When AlGeSe3 (space group P-31m) (at 600 K) is calculated with r2SCAN+rVV10, the median speed of the phonons responsible for heat conduction along the hardest heat-flow direction is 1.7 km/s and the κ-weighted median phonon lifetime for transport along the least conductive direction is 26 ps. We ran r2SCAN meta-GGA on BaSn(BO3)2 (space group R-3) (at 600 K) and found that its median speed of the phonons responsible for heat conduction along the hardest heat-flow direction is 1.7 km/s and its κ-weighted median phonon lifetime for transport along the least conductive direction is 4.6 ps. When AlGaBaS<sub>4</sub> (space group P4/nbm, tetragonal) (calculated at 600 K) is calculated with r2SCAN+rVV10, the κ-weighted median phonon group velocity for transport along the most conductive direction is 2.9 km/s and the median τ<sub>ph</sub> (heat carriers, highest-κ direction) is 2.1 ps. When Ga5As3Se3 (space group Pmm2) (at 600 K) is calculated with r2SCAN+rVV10, the κ-weighted median phonon group velocity for transport along the most conductive direction is 1.7 km/s and the median τ<sub>ph</sub> (heat carriers, highest-κ direction) is 13 ps. We ran r2SCAN meta-GGA on LiCrS2 (space group P-3m1) (at 300 K) and found that its κ-weighted median phonon group velocity for transport along the most conductive direction is 3.0 km/s and its median τ<sub>ph</sub> (heat carriers, highest-κ direction) is 6.6 ps. We ran r2SCAN+rVV10 on MoWTe<sub>2</sub>S<sub>2</sub> (space group P-6m2, hexagonal) (calculated at 600 K) and found that its median speed of the phonons responsible for heat conduction along the hardest heat-flow direction is 1.4 km/s and its κ-weighted median phonon lifetime for transport along the least conductive direction is 57 ps. We ran r2SCAN meta-GGA on ZnGdAsO (space group P4/nmm, tetragonal) (calculated at 600 K) and found that its median speed of the phonons responsible for heat conduction along the hardest heat-flow direction is 1.8 km/s and its κ-weighted median phonon lifetime for transport along the least conductive direction is 17 ps. We ran r2SCAN+rVV10 on BaP<sub>15</sub> (space group P-1, triclinic) (calculated at 300 K) and found that its κ-weighted median phonon group velocity for transport along the most conductive direction is 2.5 km/s and its median τ<sub>ph</sub> (heat carriers, highest-κ direction) is 8.4 ps. We ran r2SCAN+U on AlNiAgF<sub>6</sub> (space group P-31c, trigonal) (calculated at 300 K) and found that its κ-weighted median phonon group velocity for transport along the most conductive direction is 1.6 km/s and its median τ<sub>ph</sub> (heat carriers, highest-κ direction) is 3.6 ps. We ran r2SCAN meta-GGA on NaHgPO4 (space group Cmcm) (at 300 K) and found that its median speed of the phonons responsible for heat conduction along the hardest heat-flow direction is 1.4 km/s and its κ-weighted median phonon lifetime for transport along the least conductive direction is 7.1 ps. When Ta<sub>2</sub>CaO<sub>6</sub> (space group C2/m, monoclinic) (calculated at 300 K) is calculated with r2SCAN meta-GGA, the median speed of the phonons responsible for heat conduction along the hardest heat-flow direction is 1.4 km/s and the κ-weighted median phonon lifetime for transport along the least conductive direction is 12 ps. When SrMg2WN4 (space group Pmn21) (at 300 K) is calculated with r2SCAN meta-GGA, the median speed of the phonons responsible for heat conduction along the hardest heat-flow direction is 2.2 km/s and the κ-weighted median phonon lifetime for transport along the least conductive direction is 30 ps. We ran r2SCAN+rVV10 on GePS (space group Pnna, orthorhombic) (calculated at 600 K) and found that its median speed of the phonons responsible for heat conduction along the hardest heat-flow direction is 1.3 km/s and its κ-weighted median phonon lifetime for transport along the least conductive direction is 21 ps. When La<sub>4</sub>N<sub>2</sub>Te<sub>2</sub>Se (space group C2/m, monoclinic) (calculated at 600 K) is calculated with r2SCAN+rVV10, the κ-weighted median phonon group velocity for transport along the most conductive direction is 1.5 km/s and the median τ<sub>ph</sub> (heat carriers, highest-κ direction) is 3.9 ps. We ran r2SCAN+rVV10 on Mg2Ga2Te5 (space group P-3m1) (at 300 K) and found that its κ-weighted median phonon group velocity for transport along the most conductive direction is 1.4 km/s and its median τ<sub>ph</sub> (heat carriers, highest-κ direction) is 12 ps. When Al<sub>3</sub>YN<sub>4</sub> (space group Cm, monoclinic) (calculated at 600 K) is calculated with r2SCAN meta-GGA, the median speed of the phonons responsible for heat conduction along the hardest heat-flow direction is 2.6 km/s and the κ-weighted median phonon lifetime for transport along the least conductive direction is 6.4 ps. When BaP2O6 (space group P212121) (at 300 K) is calculated with r2SCAN meta-GGA, the κ-weighted median phonon group velocity for transport along the most conductive direction is 1.7 km/s and the median τ<sub>ph</sub> (heat carriers, highest-κ direction) is 2.0 ps. We ran r2SCAN meta-GGA on NaCrSeS (space group R3m) (at 300 K) and found that its median speed of the phonons responsible for heat conduction along the hardest heat-flow direction is 1.6 km/s and its κ-weighted median phonon lifetime for transport along the least conductive direction is 11 ps. When Al<sub>2</sub>Se<sub>3</sub>O<sub>9</sub> (space group P6<sub>3</sub>/m, hexagonal) (calculated at 300 K) is calculated with r2SCAN meta-GGA, the κ-weighted median phonon group velocity for transport along the most conductive direction is 2.9 km/s and the median τ<sub>ph</sub> (heat carriers, highest-κ direction) is 13 ps. We ran r2SCAN+rVV10 on CrPSe<sub>2</sub>S<sub>2</sub> (space group C2/m, monoclinic) (calculated at 300 K) and found that its median speed of the phonons responsible for heat conduction along the hardest heat-flow direction is 1.3 km/s and its κ-weighted median phonon lifetime for transport along the least conductive direction is 49 ps. We ran r2SCAN+rVV10 on SmNaSe<sub>2</sub> (space group R-3m, rhombohedral) (calculated at 300 K) and found that its median speed of the phonons responsible for heat conduction along the hardest heat-flow direction is 1.1 km/s and its κ-weighted median phonon lifetime for transport along the least conductive direction is 12 ps. We ran r2SCAN+U on AgCoIrF6 (space group P-31c) (at 300 K) and found that its median speed of the phonons responsible for heat conduction along the hardest heat-flow direction is 1.1 km/s and its κ-weighted median phonon lifetime for transport along the least conductive direction is 7.1 ps. We ran r2SCAN meta-GGA on Ga<sub>4</sub>HgAs<sub>4</sub>S (space group R3m, rhombohedral) (calculated at 300 K) and found that its median speed of the phonons responsible for heat conduction along the hardest heat-flow direction is 1.5 km/s and its κ-weighted median phonon lifetime for transport along the least conductive direction is 25 ps. When Zr<sub>2</sub>MgK<sub>2</sub>Se<sub>6</sub> (space group C2/m, monoclinic) (calculated at 300 K) is calculated with r2SCAN+rVV10, the κ-weighted median phonon group velocity for transport along the most conductive direction is 1.8 km/s and the median τ<sub>ph</sub> (heat carriers, highest-κ direction) is 6.4 ps.